{"compound": "CaSc3", "space_group": "No. 187", "method": "r²SCAN", "remark": "doubtful", "ρ_ph(300 K) in the ab plane [uOhm cm]": 86.09, "phonon resistivity ρ_ph parallel to c at T = 300 K [uOhm cm]": 182.8, "EPC constant λ": 0.330, "electron MFP at 300 K [nm]": 2.675}
{"compound": "Al6As5Sb", "space_group": "No. 156", "method": "vdW-DF3-opt2", "remark": "doubtful: it includes the strain energy of another functional's geometry", "formation energy [eV atom⁻¹]": -0.43}
{"compound": "SnTe", "space_group": "No. 166", "system": "in the PtTe lattice", "method": "rVV10", "wavenumber of the lowest-lying optical phonon at the Brillouin zone centre (negative if imaginary) [cm⁻¹]": 117.3}
{"compound": "8H-SiC", "space_group": "P63mc", "system": "+0.5% biaxial strain in the (0001) plane", "method": "HSE12s", "calculated electronic band gap [eV]": 2.66, "experiment": "unstrained SiC (8H, P63mc): band gap 2.86 eV (indirect, exciton gap)"}
{"compound": "Nb2CuAg3", "space_group": "P-6m2", "method": "PBEsol", "near-Fermi-level density of states (DOS, window half-width ≈ 0.4 eV) [states/eV per atom]": 0.392, "arithmetic mean of the Voigt and Reuss shear moduli [GPa]": 72.87, "Hill Young's modulus E_H [GPa]": 190.5, "highest zone-center phonon frequency of the computed cell [cm⁻¹]": 231.8, "ΔE_mix vs. P6/mmm NbCu2 and P6/mmm NbAg2 [meV per atom]": 34.53, "Poisson's ratio from the Hill-averaged bulk and shear moduli": 0.307}
{"compound": "3R graphite (C)", "system": "-2.4% isotropic strain within the (0001) plane", "method": "rev-vdW-DF2", "calculated electronic band gap [eV]": 0.00, "experiment": "unstrained C (phase not stated): band gap 5.33 eV (insulating carbon (diamond))"}
{"compound": "VReS3Te", "space_group": "No. 156", "method": "rVV10", "bulk elastic modulus [GPa]": 57}
{"compound": "MgAg2SnSSe3", "space_group": "No. 8", "method": "MS2", "orientationally averaged effective hole mass (harmonic average) [mₑ]": 0.290}
{"compound": "tetragonal PbTiO3", "system": "[001], [100] shear strain component = +2.25%", "method": "PBEsol", "calculated electronic band gap [eV]": 1.71}
{"compound": "ZnYScAl", "space_group": "No. 216", "method": "rSCAN", "near-Fermi-level density of states (DOS, window half-width ≈ 0.2 eV) [states/eV per atom]": 0.560, "Fermi velocity averaged over the Fermi surface [10⁵ m/s]": 3.903}
{"compound": "InS", "space_group": "R3m", "method": "PBEsol on HSE06 bands with spin–orbit coupling", "μ_h,ab (300 K) [cm² V⁻¹ s⁻¹]": 24.40, "hole mobility parallel to c at T = 300 K [cm² V⁻¹ s⁻¹]": 183.6, "⟨μ_h⟩ in the strained plane (300 K) [cm² V⁻¹ s⁻¹]": 24.40, "μ_h (300 K, perpendicular to the strained plane) [cm² V⁻¹ s⁻¹]": 183.6}
{"compound": "CdMg2ZnSeTe3", "space_group": "Amm2", "method": "PBEsol", "polycrystalline transverse sound velocity [km s⁻¹]": 1.773, "Debye temperature from elastic constants [K]": 189.9}
{"compound": "CdSnPAs", "space_group": "I212121", "method": "PBEsol+D3(BJ)", "cell volume per atom [Å^3/atom]": 26.1}
{"compound": "ScCuSe2", "space_group": "No. 166", "method": "HISS", "wavenumber of the lowest-lying optical phonon at the Brillouin zone centre (negative if imaginary) [cm⁻¹]": 66.85}
{"compound": "Be2Cl3I", "space_group": "No. 8", "method": "HSE06+D3", "a [Å]": 12.08, "b lattice parameter [Å]": 5.370, "length of lattice vector c [Å]": 5.730, "density [g/cm³]": 2.477, "average nearest-neighbor distance ⟨d_NN⟩ [Å]": 2.085, "conventional unit cell angle β [deg]": 115.0}
{"compound": "BaCa2P2", "space_group": "No. 164", "method": "PBE0", "calculated electronic band gap [eV]": 2.85}